Simulation summary

* Mn<sub>3</sub>CoLi<sub>4</sub>O<sub>8</sub> [C2/m, monoclinic]: r²SCAN+U atomic volume 9.0 Å^3/atom
* Rh3CuZn2 [Cmmm]: r2SCAN atomic volume 13.1 Å^3/atom
* Pd<sub>12</sub>SrSi<sub>6</sub> [R-3m, rhombohedral]: r2SCAN atomic volume 16.1 Å^3/atom
* InRh<sub>4</sub>Ca [F-43m, cubic]: r2SCAN atomic volume 16.9 Å^3/atom
* Y6MnSn2 [P-62m, no. 189]: r2SCAN atomic volume 28.6 Å^3/atom
* Ni<sub>6</sub>MnNb [P4/mmm, tetragonal]: r2SCAN atomic volume 11.6 Å^3/atom
* AlGaCuNb [Pmmm, orthorhombic]: r2SCAN atomic volume 14.7 Å^3/atom
* RhNi<sub>2</sub>Mg<sub>2</sub>Sc<sub>5</sub> [P4/mbm, tetragonal]: r2SCAN atomic volume 19.3 Å^3/atom
* LaCu2Al9 [I41/amd]: r2SCAN atomic volume 16.8 Å^3/atom
* PdRuMgSc [P4mm, tetragonal]: r2SCAN atomic volume 16.2 Å^3/atom
* Ni<sub>5</sub>Ba<sub>2</sub>Si<sub>4</sub> [C2/m, monoclinic]: r2SCAN atomic volume 18.3 Å^3/atom
* La<sub>6</sub>C<sub>3</sub>F<sub>2</sub> [C2/m, monoclinic]: r2SCAN atomic volume 21.7 Å^3/atom
* Ca2MgGaN [P4/mmm]: r2SCAN atomic volume 20.3 Å^3/atom
* ReWScO<sub>8</sub> [P3m1, trigonal]: r²SCAN+rVV10 atomic volume 15.6 Å^3/atom
* InCa<sub>2</sub>Si<sub>2</sub> [P4/mbm, tetragonal]: r2SCAN atomic volume 23.1 Å^3/atom
* Zn<sub>2</sub>Na<sub>2</sub>KF<sub>7</sub> [I4/mmm, tetragonal]: r2SCAN atomic volume 13.2 Å^3/atom
* PdCu<sub>2</sub>Ge [Fmmm, orthorhombic]: r2SCAN atomic volume 13.3 Å^3/atom
* AgBiFe<sub>2</sub>O<sub>8</sub> [P1, triclinic]: r²SCAN+U atomic volume 13.0 Å^3/atom
* AlPt<sub>3</sub>Ca<sub>2</sub> [R-3m, rhombohedral]: r2SCAN atomic volume 18.5 Å^3/atom
* PtCd<sub>2</sub>I<sub>8</sub> [C2/m, monoclinic]: r²SCAN+rVV10 atomic volume 38.4 Å^3/atom
* Pd<sub>14</sub>ZrSc [P4/mmm, tetragonal]: r2SCAN atomic volume 15.4 Å^3/atom
* Fr<sub>2</sub>S<sub>2</sub> [Immm, orthorhombic]: r²SCAN+rVV10 atomic volume 43.5 Å^3/atom
* InLaCa<sub>2</sub>N [P4/mmm, tetragonal]: r²SCAN+rVV10 atomic volume 24.7 Å^3/atom
* Rh<sub>5</sub>MnS<sub>8</sub> [F-43m, cubic]: r2SCAN atomic volume 17.5 Å^3/atom